First-principles data

When a free-standing ZrO2 slab (parent phase: non-polar orthorhombic Pbcn, orientation: (110), cation layers: 4) (indexed in a 5.0 × 5.6 × 5.2 Å basis, double-sided H2O adsorption, 3 per side per 39 Å² cell) is calculated with r2SCAN+rVV10 (remark: not checked against measurements; the Pbcn crystal isn't quite a minimum; it may have no barrier to the lower form; only metastable), the effective coordination number in cation layer 1 (counted from the surface, mean of both faces) is 5.8 and the effective coordination number in cation layer 2 (counted from the surface, mean of both faces) is 6.1.

We ran r2SCAN+rVV10 on an unsupported 8-cation-layer (110) slab cleaved from ferroelectric o-Hf0.5Zr0.5O2 (Pca21) (polar axis: c, cation order: alternating Hf/Zr planes, added O (as peroxide): 3 per face per 37 Å² cell) (remark: not checked against measurements) and found that its effective coordination number in cation layer 1 (counted from the face with the higher vacuum level) is 6.5, its effective coordination number in cation layer 2 (counted from the face with the higher vacuum level) is 6.5, its effective coordination number in cation layer 3 (counted from the face with the higher vacuum level) is 6.8, its effective coordination number in cation layer 4 (counted from the face with the higher vacuum level) is 6.8, its effective coordination number in cation layer 5 (counted from the face with the higher vacuum level) is 6.8 and its effective coordination number in cation layer 6 (counted from the face with the higher vacuum level) is 6.8.

When a free-standing (-111) film of 5 cation layers cut from monoclinic (P21/c) HfO2 (with 4 × (O replaced by NH) on each face per 44 Å² cell) is calculated with r2SCAN+rVV10 (remark: not checked against measurements), the effective coordination number in cation layer 1 (counted from the surface, mean of both faces) is 6.0, the effective coordination number in cation layer 2 (counted from the surface, mean of both faces) is 6.8 and the effective coordination number in cation layer 3 (counted from the surface, mean of both faces) is 6.7.